| crystal | case | theory | remark | result |
|---|---|---|---|---|
| breaking of the Si-O bond in a cluster model of SiO2, Si(OH)3-OSiH3, by H3PO4 with H3O⁺ participation in the aqueous phase | explicit solvation by 3 extra waters, 1 molar etchant in preassociated form, associative channel | ωB97M-V/SMD//B3LYP-D4 | this method missed its lab check | E_elec rel. to isolated reactants (TS1, Si-O formation, 2 × H transfer) -7.5 kJ mol⁻¹; electronic energy of the first intermediate (adduct) relative to the separated reactants -29.2 kJ mol⁻¹; electronic energy change from the isolated reactants to transition state 2 (hydrogen transfer) -5.8 kJ mol⁻¹; ΔE_elec of INT2 (adduct) vs. separated reactants -12.8 kJ mol⁻¹; third-transition-state electronic energy ΔE measured from the isolated reactants (Si–O bond scission accompanied by H transfer) 4.3 kJ mol⁻¹ |
| Hf-O bond-breaking reaction in wet etching of Hf silicate by aqueous HF (cluster model Hf(OH)3-OSi(OH)3) | microsolvated by 3 extra waters, 1 mol/L etchant, metal binds the entering ligand first | ωB97M-V/SMD//B3LYP-D4 | this method missed its lab check; includes the metal's uptake of water; the metal may hold too few waters; forms with a further bridge, which can be much lower, were left out | electronic energy of TS1 (Hf–F bond formation) relative to the isolated reactants -113.7 kJ mol⁻¹ |
| aqueous cleavage of the Si-Si bond of SiF2-Si on an edge of a ten-atom cage cut from silicon and capped with H, as on a (100) face (a cluster model of silicon) by acid hydrolysis with H3O⁺ | with 3 extra explicit water molecules and 1 M etchant, via an associative route | ωB97M-V/SMD//B3LYP-D4 | this method missed its lab check; no saddle was found, so a constrained structure stands in for it; probably too high, as the hydronium must stay beside the bond | electronic energy of TS1 (Si–O bond formation) relative to the isolated reactants 11.7 kJ mol⁻¹; electronic energy of the third transition state relative to the separated reactants (Si-Si breaks) 58.8 kJ/mol |